First-principles data

Calculations on the gas-phase reaction AlH2(NEt2) → AlH(NEt2) + H with a collision-limit estimate on PBE0-D3(BJ) (remark: not checked against measurements) yield a common logarithm of an upper bound on the high-pressure-limit rate constant in s⁻¹ at 200 °C of -20.1, a common logarithm of an upper bound on the high-pressure-limit rate constant in s⁻¹ at 300 °C of -13.6 and a common logarithm of an upper bound on the high-pressure-limit rate constant in s⁻¹ at 400 °C of -9.1.